Compound; Case; Method; Remark; Total reaction energy per atom removed [eV]
(01-12) face of α-AlF₃ after addition of one AlF₃ formula unit; reaction Al* + 3 F* + CH4(g) → AlF2(CH3)(g) + HF(g) at the added Al atom (originally bonded to 5 F), A = 1.92 nm² per surface cell; rev-vdW-DF2//r²SCAN+rVV10; r2SCAN+rVV10 missed its lab check on which materials etch; 4.52